DFT results

PBE0-D3(BJ)//ωB97X-D3(BJ) run on gas-phase dissociative ionization e⁻ + Al(hfac) → Al + hfac⁺ (rearranged) + 2 e⁻, hfac: hexafluoroacetylacetonato (remark: not checked against measurements) finished: thermodynamic energy threshold E_thr at 0 K = 15.22 eV
DFT-r2SCAN run on amorphous multicomponent oxide with In, Ga and Zn cations in a mole ratio of 1:3:6, O atom (bonded to 1 Ga and 2 Zn; 3.47 Å from the defect) at an O vacancy holding one H (charge -1; as H on metal; the missing O was bonded to 2 Ga and 2 Zn; nearest metals Ga at 1.3 Å, Zn at 1.8 Å, Zn at 2.0 Å, Zn at 3.1 Å and Ga at 3.6 Å) (remark: not checked against measurements; a learned potential made the glass; metals trap two of the electrons, and in HSE06 such forms are almost never as stable as charge +1; includes a lasting rearrangement of the glass; without the cell's charged background, about 0.2 eV higher per unit of positive charge; with the core hole its sign may differ) finished: O 1s BE shift (initial state only) vs. mean O BE of the defect-free film = -0.84 eV, initial-state O 1s core-level binding energy shift relative to the same atom in the defect-free structure = -0.58 eV
ωB97M-V//ωB97X-D3(BJ) run on the gas-phase dissociative electron attachment e⁻ + CH2Cl2 → CH2Cl + Cl⁻ (remark: not checked against measurements) finished: thermodynamic energy threshold E_thr at 0 K = -0.22 eV
optB88-vdW//rev-vdW-DF2 run on AlI2 on Al-terminated RuAl(100) (remark: the same calculation in rev-vdW-DF2 missed its lab check) finished: formation energy with Al(s), HI(g) and H2(g) as reference states = -3.55 eV
RPBE//rev-vdW-DF2 run on BHN(C(CH3)(NCH3))(CH3) adsorbed on the Cu(111) surface (remark: the same calculation in rev-vdW-DF2 missed its lab check) finished: formation energy with BH3(g), NH3(g), CH4(g) and H2(g) as reference species = 4.78 eV
detailed balance with unit sticking on rev-vdW-DF2 run on adsorbed Al(N(CH3)2)2F on the Al–Rh-terminated (110) surface of RhAl (remark: this method missed its lab check on binding energies) finished: log10 of the rate constant for desorption in s⁻¹ at 200 °C = -8.8, log10 of the rate constant for desorption in s⁻¹ at 300 °C = -3.8, log10 of the rate constant for desorption in s⁻¹ at 400 °C = -0.4
DFT-r2SCAN run on amorphous In-Ga-Zn oxide (In:Ga:Zn = 5:1:6), O atom (bonded to 4 Zn; 3.45 Å from the defect) at interstitial H (charge -1; as a hydroxyl; nearest metals Zn at 2.3 Å, In at 2.6 Å, In at 2.8 Å, Zn at 2.9 Å and In at 2.9 Å) (remark: such values missed their lab check; a learned potential made the glass; it may ionize in a larger cell; metals trap two of the electrons, and in HSE06 such forms are almost never as stable as charge +1) finished: oxygen-17 quadrupolar coupling C_Q = 3.01 MHz, electric field gradient asymmetry parameter = 0.82
RPBE//rev-vdW-DF2 run on reaction Ti(N(CH3)2)(NH2)* → Ti(N(CH3)2)* + NH2* on N/Ti-terminated TiN(100) (remark: this method puts whole depositions too far uphill) finished: ΔE_r (each adsorbed species calculated separately) = 1.79 eV
harmonic transition-state theory on RPBE//rev-vdW-DF2 run on reaction Pt(CH3C(O)CHC(CH2)O)(acac)* → Pt(acac)* + CH3C(O)CHC(CH2)O* on Si-terminated PtSi(011) (axes b < a < c), acac: acetylacetonate (remark: the barrier may be far too high, as the path may not begin at the reactant's lowest pose) finished: log10(k_1/s⁻¹), forward step, T = 200 °C = 7.7, log10(k_1/s⁻¹), forward step, T = 300 °C = 8.8, log10(k_1/s⁻¹), forward step, T = 400 °C = 9.5, log10 of the reverse rate coefficient in s⁻¹ per surface site at 300 °C, for unit coverages of the reacting species = 4.9
r²SCAN+rVV10 run on N dangling bond (backed by two Si) near the interface of nitrided SiO2 on Si0.75Ge0.25(110) strained to Si, 0.3 Å into the amorphous SiO2 from interface 2, total charge 0, reaction: N• + H2 → N-H + H (remark: one path at one site in one model; the released atom ends up bonded, not free; the reactants have a lower arrangement; not checked against measurements) finished: forward barrier height = 0.61 eV, reaction energy = -0.87 eV
DFT-PBEsol run on rutile SnO2, substitutional titanium on the tin site paired with a tin vacancy (Ti_Sn–V_Sn), lowest-energy state along the hop path (remark: not checked against measurements) finished: minimum eigenvalue of the elastic dipole tensor P(q = -4), electron chemical potential at the VBM (positive for a defect that expands the host) = 5.1 eV, P_2 (principal elastic dipole components ordered P_1 ≤ P_2 ≤ P_3, positive = expansive), q = -4, E_F = E_VBM = 7.3 eV, maximum eigenvalue of the elastic dipole tensor P_ij for q = -4 and E_F = E_VBM (positive = expansive) = 8.9 eV
r²SCAN + T-matrix and Boltzmann transport run on cubic GaAs, interstitial zinc atom (Zn_i), defect charge +2, carrier-phonon scattering not included (remark: this method missed its lab check on dopants that give free carriers; the defect's scattering is probably a little low) finished: lattice thermal conductivity κ_L (300 K, 1e17 defects/cm³) = 42.5 W/mK, phonon thermal conductivity at room temperature and a defect density of 1 × 10¹⁸ cm⁻³ = 42.0 W/mK, lattice heat conductivity for 1 × 10¹⁹ defects per cubic centimeter at room temperature = 38.0 W/mK, phononic thermal conductivity at room temperature with 1 × 10²⁰ defects per cubic centimeter = 24.3 W/mK, k_L (300 K, defect conc. 1e21 cm⁻³) = 10.4 W/mK
r²SCAN+rVV10 run on ZrCl4 on Si0.5Ge0.5(100) with Si–OH and Ge–H on every dimer, arranged on alternate sides of the row, non-dissociative adsorption, θ = 0.82 nm⁻² (remark: not checked against measurements; one random arrangement of the alloy) finished: ΔE_ads (negative means binding) = -1.21 eV
transition-state theory on r²SCAN+rVV10 run on amorphous Si3N4 surface with 4.3 NH2 nm⁻² and 4.3 NH nm⁻², reaction [C5H7O2]* + Ru(tmm)(CO)3 → [C5H7O2]Ru(tmm)(CO)2* + CO (Ru(tmm)(CO)3 = tricarbonyl(trimethylenemethane)ruthenium) at a full inhibitor layer of acetylacetone (enol) (bound by Hacac + NH2* → C5H7O2* + NH3; 3.4 per nm²), 1.16 nm² supercell, gas pressure 10 Pa (remark: not checked against measurements; from a constrained structure, not a true saddle; its edge-sharing tetrahedra may be unusually reactive; one patch of a glass that a learned potential made; the slab has a lower form; with estimated vibrations) finished: Arrhenius activation energy of the reaction from the adsorbed state at 250 °C = 1.86 eV, log10 of the prefactor of the reaction from the adsorbed state in s⁻¹ at 250 °C = 13.5, base-10 logarithm of the unimolecular rate constant from the adsorbed state in s⁻¹ at 250 °C = -4.5, lg(k_rev/s⁻¹), T = 250 °C = 5.3, log10 of the reaction probability at 250 °C = -18.5
RPBE//rev-vdW-DF2 run on atomic I adsorbed on Ru(0001) precovered with 7.9 Cl per nm², 1.02 nm² cell (remark: the same calculation in rev-vdW-DF2 missed its lab check on clean surfaces) finished: binding energy to the surface (negative if bound) = -1.02 eV, ΔE_ads relative to the clean surface (positive = weaker adsorption) = 1.96 eV
rev-vdW-DF2 run on TaF5 (C2/m) (remark: has imaginary modes) finished: d_min(F-F) = 2.643 Å, d_min(F-Ta) = 1.847 Å
r²SCAN+rVV10 run on amorphous TiO2 with 4.1×10¹⁴ OH/cm², reaction O-H* + Hf(MeCp)2Me(OMe) → O-Hf(MeCp)2Me* + MeOH (Hf(MeCp)2Me(OMe) = methoxo(methyl)bis(methylcyclopentadienyl)hafnium), A = 1.46 nm² per cell (remark: one patch of a glass that a learned potential made) finished: q_B(reacting H, TS) from Bader charge analysis = 0.64 e, q_B(reacting Hf, TS) from Bader charge analysis = 2.28 e
DFT-r2SCAN run on amorphous In-Zn oxide (In:Zn = 5:1), In atom (bonded to 6 O; 3.88 Å from the defect) at an O vacancy holding one H (charge +1; as H on metal; the missing O was bonded to 4 In and 1 Zn; nearest metals Zn at 1.9 Å, In at 2.4 Å, In at 2.6 Å, In at 2.8 Å and In at 2.8 Å) (remark: such values missed their lab check, which had only other elements; a learned potential made the glass) finished: ¹¹⁵In NMR quadrupolar coupling parameter C_Q = 170 MHz, electric field gradient asymmetry parameter = 0.62
rev-vdW-DF2 run on Al(CH3CH(CH3)O)(C2H5)* → Al(CH3CH(CH3)O)* + C2H5* on the Al-terminated Al3Ti(110) surface (remark: this method missed its lab check; the top lies below the separated reactants or products) finished: barrier height from the adsorbed reactant to the transition state = 0.88 eV
HSE06 (partly with r²SCAN force constants) + T-matrix and Boltzmann transport run on α-Al2O3, substitutional phosphorus on the oxygen site (P_O), direction-averaged, q = -1, n_def = 1e20 cm⁻³, carrier-phonon scattering not included (remark: the same calculation in r2SCAN missed its lab check on dopants that give free carriers) finished: lattice thermal conductivity at room temperature with defect scattering from the mass difference only = 36.4 W/mK
DFT-r2SCAN run on CaF2 (Fm-3m), interstitial copper (Cu_i) diffusion, path: the lowest for long-range travel, charge +1 (remark: not checked against measurements) finished: lowest eigenvalue of the saddle-point elastic dipole tensor relative to the orientation-averaged ground state (positive for lattice expansion) = 1.3 eV, middle eigenvalue of ΔP = P_saddle − ⟨P_ground state⟩, with ⟨ ⟩ the average over orientations (positive for lattice expansion) = 8.3 eV, maximum eigenvalue of the elastic dipole difference P_saddle − ⟨P_gs⟩, with ⟨ ⟩ the average over orientations (positive = expansive) = 13.9 eV
LAK on r²SCAN geometries run on ZnO:Mo (P6₃mc) with [Mo] = 8.8×10²⁰ cm⁻³ (2.08% of Zn sites), neutral dopants arranged periodically, fixed undoped r2SCAN cell, without spin-orbit interaction (remark: not checked against measurements) finished: mean energy of the second-lowest majority-spin Mo d level in the conduction band (above the valence band edge) = 3.51 eV, bottom of the second-lowest majority-spin Mo d level in the conduction band (above the valence band edge) = 3.23 eV, top of the second-lowest majority-spin Mo d level in the conduction band (above the valence band edge) = 3.86 eV, filling of the second-lowest majority-spin Mo d level in the conduction band = 0.0 %, share on Mo of the second-lowest majority-spin Mo d level in the conduction band = 47 %
DFT-r2SCAN run on InGaZnO4 (space group R3m) doped with 3.1×10²¹ cm⁻³ Ge on 25% of the Zn sites, host crystal with unmixed Ga and Zn layers at its undoped r2SCAN lattice constants, regularly spaced neutral dopants, without spin-orbit effects (remark: not checked against measurements) finished: band velocity at E_F normalised to the undoped value after correction for band folding by the dopant array = 1.07, spectral weight of the band crossing E_F after unfolding = 77 %, Ge band character at E_F = 8.7 %, wavefunction weight of the undoped band on the replaced atom at k_F = 1.9 %
DFT-r2SCAN run on amorphous InGaZnO4, Zn atom (bonded to 5 O; 2.96 Å from the defect) at interstitial H (charge +1; as a hydroxyl; nearest metals Zn at 2.3 Å, In at 2.5 Å, In at 2.6 Å, Ga at 2.8 Å and Zn at 3.0 Å) (remark: not checked against measurements; a learned potential made the glass; without the cell's charged background, about 0.2 eV higher per unit of positive charge; with the core hole its sign may differ) finished: Zn 1s BE shift (initial state only) vs. mean Zn BE of the defect-free film = 0.06 eV, initial-state Zn 1s core-level binding energy shift relative to the same atom in the defect-free structure = 0.12 eV